According to r2SCAN, W substituting for Ga, with F added, near the a-Al<sub>2</sub>O<sub>3</sub>/a-InGaZnO<sub>4</sub> interface (at a depth of 0.5 Å in amorphous InGaZnO<sub>4</sub> from interface 1) (remark: one site in one model; includes a wider rearrangement of the stack; not checked against measurements) has an E<sub>b</sub>(F) referenced to F interstitial 6.3 Å inside a-InGaZnO<sub>4</sub>, bound > 0, E<sub>F</sub> = E<sub>V</sub> of a-InGaZnO<sub>4</sub> of -0.32 eV, a binding energy (positive if bound) relative to interstitial F 6.3 Å into the amorphous InGaZnO<sub>4</sub>, Fermi level at mid-gap of amorphous InGaZnO<sub>4</sub> of 0.46 eV and a F binding energy relative to interstitial F 6.3 Å into a-InGaZnO<sub>4</sub>, positive if bound, E<sub>F</sub> at the CBM of a-InGaZnO<sub>4</sub> of 0.46 eV.